DFT results

* bare Mo(110) surface versus an amorphous Si3N4 surface with 4.3 NH2 per nm² and 4.3 NH per nm², initial uptake of MoO2Cl2 after the inhibitor HCOOH (100 Pa; a full layer wherever it stays), p_precursor = 10 Pa: transition-state theory on r²SCAN+rVV10 (no better than guessing on published processes) (remark: this method missed its lab check on sticking probabilities; first steps on ideal surfaces, not a film's selectivity; one patch of a glass that a learned potential made; the limits are for a further step that takes 1 s or no time; the slab has a lower form; this approach missed its lab check on selectivity; uptake on Si3N4 is rough) lower limit of log10 r_uptake(Mo(110)) − log10 r_uptake(Si3N4) at 250 °C -9.3, upper limit of log10 of the uptake rate on Mo(110) over that on Si3N4 at 250 °C 4.9